Simulation summary

- LiSrIrF$_{6}$ (space group P312): DFT (r2SCAN) nearest neighbours (Ir–F) 2.01 Å, nearest neighbours (Li–F) 2.04 Å, nearest neighbours (Sr–F) 2.42 Å
- NaTlCl2 (space group R-3m): r2SCAN+rVV10 nearest neighbours (Na–Cl) 2.81 Å, nearest neighbours (Tl–Cl) 3.17 Å
- Rh$_{3}$CuGa$_{4}$ (space group I4/mmm): DFT (r2SCAN) nearest neighbours (Rh–Ga) 2.52 Å, nearest neighbours (Cu–Ga) 2.63 Å
- Na4Ga3Ge3O12Cl (space group P-43n): DFT (r2SCAN) nearest neighbours (Ge–O) 1.75 Å, nearest neighbours (Ga–O) 1.83 Å, nearest neighbours (Na–O) 2.29 Å, nearest neighbours (Na–Cl) 2.67 Å
- Sr$_{3}$CrAs$_{3}$ (space group Cmce): r2SCAN+rVV10 nearest neighbours (Cr–As) 2.45 Å, nearest neighbours (Sr–As) 3.06 Å
- MgAg$_{4}$Zn$_{4}$ (space group I4/mmm): DFT (r2SCAN) nearest neighbours (Zn–Zn) 2.69 Å, nearest neighbours (Ag–Ag) 2.79 Å, nearest neighbours (Mg–Ag) 2.82 Å
- GdErO$_{2}$Se (space group P3m1): DFT (r2SCAN) nearest neighbours (Er–O) 2.23 Å, nearest neighbours (Gd–O) 2.30 Å, nearest neighbours (Er–Se) 2.95 Å
- WCoRu2 (space group P4/mmm): DFT (r2SCAN) nearest neighbours (Co–Ru) 2.65 Å, nearest neighbours (W–Ru) 2.65 Å
- BaRhF$_{5}$ (space group C2/c): DFT (r2SCAN) nearest neighbours (Rh–F) 1.96 Å, nearest neighbours (Ba–F) 2.52 Å
- KLi6PtO6 (space group R-3m): DFT (r2SCAN) nearest neighbours (Li–O) 1.92 Å, nearest neighbours (Pt–O) 2.02 Å, nearest neighbours (K–Li) 2.95 Å
- V$_{4}$GeC$_{2}$ (space group R-3m): DFT (r2SCAN) nearest neighbours (V–C) 2.02 Å, nearest neighbours (V–Ge) 2.69 Å
- Y$_{3}$Rh$_{9}$GeB$_{2}$ (space group P-3m1): DFT (r2SCAN) nearest neighbours (Rh–B) 2.06 Å, nearest neighbours (Rh–Ge) 2.32 Å, nearest neighbours (Y–Rh) 2.99 Å